Task: estimate the r²SCAN ΔSCF on r²SCAN+rVV10 geometries result for a Si atom (bonded to 2 H and 2 Cl) of intact adsorbed SiH2Cl2 on adsorbate-free β-Si3N4(10-10) (θ = 0.76 nm⁻²) (remark: not checked against measurements; at best metastable, as a reacted form is lower).
Answer: Si 2p3/2 core-level shift relative to Si bonded to 2 H and 2 Cl in gas-phase SiH2Cl2 -0.41 eV, Si 2p3/2 core-level shift in the initial-state approximation, referenced to Si with 2 H and 2 Cl bonded neighbours in gaseous SiH2Cl2 1.07 eV and Si 2p3/2 final-state shift with respect to Si bonded to 2 H and 2 Cl in the free SiH2Cl2 molecule -1.48 eV

Q: What does PBEsol ΔSCF on r²SCAN+rVV10 geometries give for a Si atom (in H7NSi3; bonded to 3 H and N) of reacted trisilylamine (split into H7NSi3 (on N) and 2 × H (on Al)) on clean AlN(10-10) surface (θ = 1.08 nm⁻²) (remark: not checked against measurements; other products may be lower)?
A: The Si 2p3/2 binding energy shift relative to Si bonded to 3 H and N in gas-phase SiH3(NSi2H6) is -0.85 eV.

Task: estimate the PBEsol ΔSCF on r²SCAN+rVV10 geometries result for a Si atom (bonded to 2 H and 2 I) of intact adsorbed SiH2I2 on clean (0001) surface of cobalt (θ = 1.19 nm⁻²) (remark: not checked against measurements; at best metastable, as a reacted form is lower).
Answer: vacuum-referenced Si 2p3/2 binding-energy shift (work function of the adsorbate-free surface added) vs. gas-phase SiH2I2 (Si bonded to 2 H and 2 I) -2.21 eV

Task: estimate the HSE06 ΔSCF on r²SCAN+rVV10 geometries result for a Si atom (in Cl2Si; bonded to 2 Cl, and to 2 Ge of the surface) of the adsorbed product of the step SiCl3* → SiCl2* + Cl* (earlier: Si2Cl6 dissociates at its bond to SiCl3; SiCl3 = trichlorosilyl) on clean (100) surface of germanium with p(2×2) ordering of buckled dimers (θ = 0.78 nm⁻²) (remark: not checked against measurements; the product may have lower forms).
Answer: Si 2p3/2 core-level shift with respect to Si bound to 3 Cl and another Si in gaseous Si2Cl6 -3.34 eV

Q: What does HSE06 ΔSCF on r²SCAN+rVV10 geometries give for a Si atom (in Cl5Si2; bonded to 2 Cl and Si, and to O of the surface) of the adsorbed product of the step O-H* + Si2Cl6 → O-Si(SiCl3)Cl2* + HCl (SiCl3 = trichlorosilyl) on hydroxylated (0001) slab of hexagonal La2O3 (OH coverage: 10.0 nm⁻²) (θ = 0.83 nm⁻²) (remark: not checked against measurements; one of several forms of this termination; the surface is metastable, as it has a lower form; the product may have lower forms; a little less sure, as it converged slowly)?
A: The Si 2p3/2 core-level shift with respect to Si bound to 3 Cl and another Si in gaseous Si2Cl6 is -3.73 eV.

Task: estimate the r²SCAN ΔSCF on r²SCAN+rVV10 geometries result for a Si atom (in H4Si2; bonded to 2 H and Si, and to O of the surface; one of 2 alike) of reacted Si2H6 (split into H4Si2 (on O and Zn) and 2 × H (on Zn)) on bare wurtzite ZnO(10-10) (coverage 0.75 per nm²) (remark: not checked against measurements; other products may be lower).
Answer: Si 2p3/2 core-level shift with respect to Si bound to 3 H and another Si in gaseous Si2H6 -0.16 eV, Si 2p3/2 BE shift due to initial-state effects (ref. Si bound to 3 H and Si in Si2H6 vapour) 1.45 eV and core-hole screening contribution to the Si 2p3/2 binding energy shift with respect to Si bound to 3 H and another Si in gaseous Si2H6 -1.61 eV

Task: estimate the PBEsol ΔSCF on r²SCAN+rVV10 geometries result for a Si atom (bonded to 3 H and N) of intact adsorbed trisilylamine on bare cubic TaN(100), distorted (coverage 0.65 per nm²) (remark: not checked against measurements; the thin slab distorts; the surface is metastable, as it has a lower form; the slab is probably too thin, so it may be 0.4 eV off; at best metastable, as a reacted form is lower; a bond of the surface opens).
Answer: ΔBE(Si 2p3/2) vs. Si bonded to 3 H and N in SiH3(NSi2H6)(g) (adsorbate-free surface work function added) -2.17 eV

Q: What does PBEsol ΔSCF on r²SCAN+rVV10 geometries give for a Si atom (bonded to 4 O, and to O of the surface) of intact adsorbed Si(OEt)4 on bare monoclinic HfO2(001) (coverage 0.95 per nm²) (remark: not checked against measurements; the surface is metastable, as it has a lower form; partly dissociated, with a bond stretched by over 18%; at best metastable, as a reacted form is lower)?
A: The core-level Si 2p3/2 binding-energy shift (relative to Si bonded to 4 O in gaseous Si(OEt)4) is 0.51 eV.

Task: estimate the HSE06 ΔSCF on r²SCAN+rVV10 geometries result for a Si atom (bonded to 2 H and 2 N, and to O of the surface) of intact adsorbed SiH2(NHtBu)2 on clean MgO(100) surface (θ = 0.71 nm⁻²) (remark: not checked against measurements).
Answer: core-level Si 2p3/2 binding-energy shift (relative to Si bonded to 2 H and 2 N in gaseous SiH2(NHtBu)2) -0.78 eV

Q: What does PBEsol ΔSCF on r²SCAN+rVV10 geometries give for a Si atom (in ClH2OSi; bonded to H, O and Cl, and to O of the surface) of the adsorbed product of the step O-SiHCl2* + H2O → O-SiHCl(OH)* + HCl (earlier: SiHCl3 binds at O-H and loses Cl as HCl) on amorphous InGaZnO4 with 6.9 OH groups/nm² (θ = 0.86 nm⁻²) (remark: not checked against measurements; one small patch, and a learned potential made the glass; the surface is metastable, as it has a lower form; the product may have lower forms)?
A: The Si 2p3/2 core-level shift relative to Si bonded to H and 3 Cl in gas-phase SiHCl3 is -2.74 eV.

Q: What does RPBE ΔSCF on r²SCAN+rVV10 geometries give for a Si atom (in Cl3Si; bonded to 3 Cl, and to 2 Rh of the surface) of the adsorbed product of the step SiCl4 → SiCl3* + Cl* on clean (111) surface of rhodium (θ = 1.01 nm⁻²) (remark: not checked against measurements; the product may have lower forms)?
A: The XPS chemical shift of Si 2p3/2 vs. Si bonded to 4 Cl in SiCl4(g) (adsorbate-free surface work function added) is -3.57 eV.

Task: estimate the PBEsol ΔSCF on r²SCAN+rVV10 geometries result for a Si atom (in C8H20N2Si; bonded to 2 N, and to O and 2 Ru of the surface) of reacted SiH2(NEt2)2 (split into C8H20N2Si (on O and Ru) and 2 × H (on Ru)) on O-precovered Ru(0001) (0.25 ML, hcp sites, 2×2) (θ = 0.57 nm⁻²) (remark: not checked against measurements; other products may be lower).
Answer: core-level Si 2p3/2 binding-energy shift (relative to Si bonded to 2 H and 2 N in gaseous SiH2(NEt2)2, after adding the adsorbate-free surface's work function) -0.03 eV